Computed values

r2SCAN+rVV10 predicts that PtRhNiAl3 (I4/mmm) (remark: doubtful: the cell and its end members may not have kept one structure) has an energy of mixing ΔE_mix (reference states: Rh2NiAl3 and Pt2NiAl3, both in space group P4/mmm) of -5.396 meV/atom.